1. first transition state in the aqueous oxidation of the Ge-Si bond of GeH2(SiH3)-SiH3 (a cluster model of SiGe) by HO2⁻, no further explicit waters, etchant at 1 mol/L, multistep oxidation; at this point: Si-O forms: ωB97M-V/SMD//B3LYP-D4 bond order (Wiberg) of the Ge–Si linkage to the departing fragment 1, IAO-derived charge of the germanium center 0.06 e, net atomic charge of the leaving Si from IAO population analysis 0.45 e
2. lutetium-doped tetragonal Hf0.5Zr0.5O2 (space group P42/nmc) with Lu on 6.25% of its cation sites and compensating vacancies on 1.56% of its O sites, ε_xx = ε_yy = -2% referred to the polar phase's (001) plane, this phase's own lowest-energy orientation, one SQS realization, Hf15Zr15Lu2O63: DFT (LDA) (remark: not checked against measurements) ε_∞ (mean) 5.36
3. thermal ALD of TiAl on Al-terminated γ-TiAl(110) from Ti(N(CH3)2)2Cl2, then Al(CH3CH(CH2)CH3)3, doses: 10 Pa for 2 s then 100 Pa for 10 s, with 5 s purges: a mean-field microkinetic model on rev-vdW-DF2 (worse than guessing on published processes) (remark: this model missed its lab check; growth from the precursor alone may be false; the model has no sink for the precursor's carbon, so any that stays limits growth; saturation is unsure, as dense layers rebuild the surface; growth, off the film's composition, with solid AlN favoured; the co-reactant alone keeps depositing its own metal) net Al deposition per ALD cycle at 200 °C 0.88 atoms/nm², net Ti deposition per ALD cycle at 200 °C 0.21 atoms/nm², net Al deposition per ALD cycle at 300 °C 3.1 atoms/nm², net Ti deposition per ALD cycle at 300 °C 0.92 atoms/nm²
4. N-vacancy defect near the interface between SiO2 and GaN(1-100), 0.6 Å into the GaN from interface 2, at a site bonded to 3 Ga + 1 Si, Fermi level at the VBM of GaN, against N2 molecules: hybrid DFT (HSE06) (remark: one site in one model; the defect moves or rebonds away from this site; not checked against measurements) E_f (q = +1) 0.75 eV, E_f (q = 0) 3.93 eV